compound, space group, case, lab value, theory, result
MoN (10-10), P6_3/mmc, film thickness 12.4 Å, "bulk MoN (phase not stated): band gap = 0 eV (a metal, no gap)", r2SCAN meta-GGA, computed band-gap energy 0.0 eV
AlGaAs2, P4/mmm, -, -, PET-OMAD-S (machine-learned potential), bulk elastic modulus 78 GPa